Calculated properties

intermediate for W-O bond breaking in WO3 wet etching by aqueous Cl⁻ (cluster model WO2(OH)-OWO2OH), 3 further explicit waters, etchant at 1 mol/L, a path on which the metal first binds the new group; at this point: with the bond whole and a new group other than water on the metal / B3LYP-D4/C-PCM / r(W–O_leaving): 1.908 Å / new W–Cl bond length: 2.739 Å / angle between the newly formed bond and the leaving-group bond: 81 degrees